LaMgZn (Pmma, orthorhombic) by r2SCAN → interband contribution to ε2 at 0.5 eV 68, interband contribution to ε2 at 0.75 eV 52, interband contribution to ε2 at 1 eV 45, interband contribution to ε2 at 1.25 eV 38, interband contribution to ε2 at 1.5 eV 31, interband contribution to ε2 at 2 eV 17
ScTiNi2Sn2 (R3m, rhombohedral) by r2SCAN → interband contribution to ε2 at 3 eV 18, interband contribution to ε2 at 5 eV 8.9
TaW (P4/nmm) by r2SCAN → interband contribution to ε2 at 0.5 eV 14, interband contribution to ε2 at 0.75 eV 17, interband contribution to ε2 at 1 eV 26, interband contribution to ε2 at 1.25 eV 24, interband contribution to ε2 at 1.5 eV 21, interband contribution to ε2 at 2 eV 21
NbPt9Cu2 (P4/mmm) by r2SCAN → interband contribution to ε2 at 3 eV 15, interband contribution to ε2 at 5 eV 6.1
YRhSb (Pnma, orthorhombic) by r2SCAN → interband contribution to ε2 at 3 eV 12, interband contribution to ε2 at 5 eV 9.2
Ti2NbPd (P4/mmm, tetragonal) by r2SCAN → interband contribution to ε2 at 0.5 eV 113, interband contribution to ε2 at 0.75 eV 66, interband contribution to ε2 at 1 eV 39, interband contribution to ε2 at 1.25 eV 44, interband contribution to ε2 at 1.5 eV 37, interband contribution to ε2 at 2 eV 29
Pd8Ga2P (P4/mmm, tetragonal) by r2SCAN → interband contribution to ε2 at 0.5 eV 41, interband contribution to ε2 at 0.75 eV 27, interband contribution to ε2 at 1 eV 34, interband contribution to ε2 at 1.25 eV 45, interband contribution to ε2 at 1.5 eV 42, interband contribution to ε2 at 2 eV 28
HfRh6Zn5 (Cmmm) by r2SCAN → interband contribution to ε2 at 0.5 eV 76, interband contribution to ε2 at 0.75 eV 34, interband contribution to ε2 at 1 eV 25, interband contribution to ε2 at 1.25 eV 20, interband contribution to ε2 at 1.5 eV 19, interband contribution to ε2 at 2 eV 17
AuZn6Ga (P-1) by r2SCAN → interband contribution to ε2 at 0.5 eV 76, interband contribution to ε2 at 0.75 eV 49, interband contribution to ε2 at 1 eV 38, interband contribution to ε2 at 1.25 eV 31, interband contribution to ε2 at 1.5 eV 25, interband contribution to ε2 at 2 eV 28
Ba8Cu3In4N5 (Immm) by r2SCAN+rVV10 → interband contribution to ε2 at 3 eV 11, interband contribution to ε2 at 5 eV 4.8
DyPdSn (Pnma, orthorhombic) by r2SCAN → interband contribution to ε2 at 3 eV 10, interband contribution to ε2 at 5 eV 8.6
Ca2Ir3AgSn4 (P-4m2, tetragonal) by r2SCAN → interband contribution to ε2 at 0.5 eV 67, interband contribution to ε2 at 0.75 eV 63, interband contribution to ε2 at 1 eV 41, interband contribution to ε2 at 1.25 eV 31, interband contribution to ε2 at 1.5 eV 20, interband contribution to ε2 at 2 eV 9.0
Ti4GaC3 MAX phase by r2SCAN → interband contribution to ε2 at 0.5 eV 37, interband contribution to ε2 at 0.75 eV 27, interband contribution to ε2 at 1 eV 23, interband contribution to ε2 at 1.25 eV 24, interband contribution to ε2 at 1.5 eV 24, interband contribution to ε2 at 2 eV 23
LaMgGa (Pnma) by r2SCAN → interband contribution to ε2 at 3 eV 10, interband contribution to ε2 at 5 eV 6.7
Sc2Ir4AlSi3 (P-4m2, tetragonal) by r2SCAN → interband contribution to ε2 at 0.5 eV 56, interband contribution to ε2 at 0.75 eV 41, interband contribution to ε2 at 1 eV 32, interband contribution to ε2 at 1.25 eV 22, interband contribution to ε2 at 1.5 eV 19, interband contribution to ε2 at 2 eV 16
ScNiPd (C2/m) by r2SCAN → interband contribution to ε2 at 0.5 eV 33, interband contribution to ε2 at 0.75 eV 37, interband contribution to ε2 at 1 eV 34, interband contribution to ε2 at 1.25 eV 30, interband contribution to ε2 at 1.5 eV 25, interband contribution to ε2 at 2 eV 21